Calculated properties

Crystal; Symmetry; Functional; Incompressibility [GPa]
TiSiO4; Cmmm; r2SCAN; 269